Computed values

formula, symmetry, case, method, result
K6HCl3, "P3m1, trigonal", -, DFT (r2SCAN), smallest eigenvalue of the plasma frequency tensor 0.00 eV; solar absorptivity of a planar surface 55 %; plasmonic figure of merit −ε′/ε″ at 633 nm 8.14; optical reflectance for 633 nm light 37 %; variation of reflectance R with polarisation at 633 nm 93 points
Sn2MgCa, "P4/mmm, tetragonal", "wavelength: 633, thickness: 10", DFT (PBEsol), smallest eigenvalue of the plasma frequency tensor 5.79 eV; optical reflectance for 633 nm light 71 %; plasmonic figure of merit −ε′/ε″ at 633 nm 0.95; lightness L* 85; CIE a* 2; CIELAB yellow-blue coordinate b* 3
Pt2BaB, "P4/mbm, tetragonal", "wavelength: 633, thickness: 10", DFT (PBEsol), smallest eigenvalue of the plasma frequency tensor 2.78 eV; ratio of the second-largest to the largest principal plasma energy 1; width of the transparency window above the lowest plasmon 0.00 eV; optical reflectance for 633 nm light 34 %; plasmonic figure of merit −ε′/ε″ at 633 nm 0.00; lightness L* 65
Ga4Al6Sn, Immm, "wavelength: 633, thickness: 10", DFT (r2SCAN), smallest eigenvalue of the plasma frequency tensor 7.75 eV; optical reflectance for 633 nm light 89 %; plasmonic figure of merit −ε′/ε″ at 633 nm 2.02; lightness L* 96; CIE a* 0.00; CIELAB yellow-blue coordinate b* 0.00
CdHg2Sr, "Fm-3m, cubic", "wavelength: 633, thickness: 10", DFT (PBEsol), smallest eigenvalue of the plasma frequency tensor 6.25 eV; optical reflectance for 633 nm light 79 %; plasmonic figure of merit −ε′/ε″ at 633 nm 1.88; lightness L* 89; CIE a* -5; CIELAB yellow-blue coordinate b* 23
InTh3C, "Pm-3m, cubic", "wavelength: 450, thickness: 10", DFT (PBEsol), smallest eigenvalue of the plasma frequency tensor 4.32 eV; optical reflectance for 450 nm light 62 %; plasmonic figure of merit −ε′/ε″ at 450 nm 0.58; lightness L* 82; CIE a* 2; CIELAB yellow-blue coordinate b* -1
Al2HfB6, "P6/mmm, hexagonal", "wavelength: 555, thickness: 10", DFT (PBEsol), smallest eigenvalue of the plasma frequency tensor 5.47 eV; ratio of the second-largest to the largest principal plasma energy 1; optical reflectance for 555 nm light 46 %; plasmonic figure of merit −ε′/ε″ at 555 nm 0.16; lightness L* 73; CIE a* 11
CuNiSrSi, "R3m, rhombohedral", "wavelength: 633, thickness: 10", DFT (PBEsol), smallest eigenvalue of the plasma frequency tensor 2.05 eV; optical reflectance for 633 nm light 55 %; plasmonic figure of merit −ε′/ε″ at 633 nm 0.40; lightness L* 75; CIE a* 2; CIELAB yellow-blue coordinate b* 4